Computed values

| Compound | Symmetry | System | Functional | Result |
|---|---|---|---|---|
| La12OCl34 | P-1 | - | r2SCAN meta-GGA | magnetic moment per atom 0.00 μ_B/atom |
| Mo2Te3 | P21/m | - | rev-vdW-DF2 | density 7.39 g/cm3; decomposition energy ΔEd (compound minus competing phases) 95 meV/atom; electronic density of states at the Fermi level N(EF) 0.18 per eV per atom |
| hexagonal Ti2FeAl3 | #194 | - | r2SCAN meta-GGA | bulk elastic modulus 126 GPa |
| Tl4Y7UCl28 | P1 | - | HSE06 hybrid DFT | calculated bandgap energy 2.59 eV |
| LiMg4Zn2AlTe8 | I-4m2 | - | HSE06 hybrid DFT | calculated band gap including spin-orbit coupling 1.72 eV |
| orthorhombic ordered ZrGe0.5Si1.5 | #38 | - | r2SCAN meta-GGA | bulk elastic modulus 126 GPa |
| trigonal Ti2Ir3Al | #164 | - | r2SCAN meta-GGA | E_f -0.93 eV/atom |
| orthorhombic calcium orthotellurate | #33 | nonmagnetic calculation | r2SCAN+rVV10 | calculated bandgap energy 3.99 eV |
| monoclinic Na2PSe2S | #12 | - | HSE06 hybrid DFT | calculated Eg^dir 3.25 eV; calculated band gap including spin-orbit coupling 2.87 eV |
| Mg2InSbN4 | Pmn21 | - | HSE06 hybrid DFT | calculated bandgap energy 2.24 eV |
| thoreaulite (SnTa2O6) | - | Zr-on-Ta substitution (Zr_Ta) | r2SCAN, against HSE06's band edges | depth of the impurity acceptor level above the top of the valence band 0.61 eV; distance of the deepest charge transition level from the closer band edge 0.61 eV |
| TiCu2Si2 | I4/mmm | - | r2SCAN meta-GGA | shear elastic modulus 58 GPa; E-modulus 153 GPa |
| hexagonal RbLa2InGeTe2 | #194 | - | r2SCAN+rVV10 | V/N 34.3 Å³/atom |
| Na2ScInSe4 | P2/m | - | r2SCAN meta-GGA | density 4.59 g/cm3; decomposition energy ΔEd (compound minus competing phases) 17 meV/atom; cohesive energy per atom 3.75 eV/atom |
| triclinic CsAgHg2Si2Te6 | #2 | - | GGA-PBEsol | magnetic moment per atom 0.00 μ_B/atom |
| Hf4VTe4 | I4/m | - | GGA-PBEsol | V/N 22.6 Å³/atom |